## WNbC2 (Pmm2, orthorhombic)
MACE-MPA-0 (machine-learned potential) results
E_f: -0.17 eV/atom

## GdAgTe2 (P-42_1m, tetragonal)
PBEsol+SOC results
largest atomic spin magnetic moment: 6.699 μB
maximum absolute m_orb over all atomic sites: 0.088 μB

## Zr2Ti2AsSb (I4mm, tetragonal)
PBEsol+DMFT results
largest paramagnetic-state d-shell local moment at long times: 0.254 μB
largest instantaneous d-shell moment m_inst: 1.661 μB
quasiparticle mass enhancement 1/Z: 1.220

## Ni2NbPO7 (Cm, monoclinic)
r2SCAN+rVV10 results
remark: not the ground state
calculated band gap Eg: 2.14 eV

## Ba2SnPbO6 (Fm-3m)
rev-vdW-DF2 results
volume per atom: 15.2 Å³ per atom

## VF5 (P4/n), at 6 GPa
G0W0+BSE results
lowest direct exciton binding energy: 3.572 eV
optical gap (lowest bright exciton): 4.113 eV
BSE refractive index at 589 nm: 1.703

## Ag2GaBSe2S2 (C2, monoclinic)
PET-OMAD-S (machine-learned potential) results
volume per atom: 19.7 Å³ per atom

## Mg3ZnS3Te (Pm, monoclinic)
SevenNet-0 (machine-learned potential) results
softest optical mode frequency at q = 0 (negative if unstable): 57.01 1/cm